Simulation summary

At the r2SCAN+D3(BJ) level, CuZnAlO3 (P3m1, No. 156) shows a volume per atom of 10 A^3/atom.